Calculated properties

Sc8Sn3GeSe4 (R-3m) was studied in PET-OMAD-S (machine-learned potential), where its mean atomic volume equals 21.5 Å3/atom.
Sr2PAt (R-3m) was studied in HSE, where its computed maximum gap around the Fermi energy equals 2.397 eV and its computed HOMO-LUMO gap equals 2.397 eV.